Calculated properties

MoReTe₄ (P6̄m2); GGA-PBE; density of states within about 0.2 eV of the Fermi energy 0.632 states/eV per atom
Ru (Fm-3m); GGA-PBE; density of states within about 0.2 eV of the Fermi energy 1.105 states/eV per atom; ⟨vF⟩ 6.733 10⁵ m/s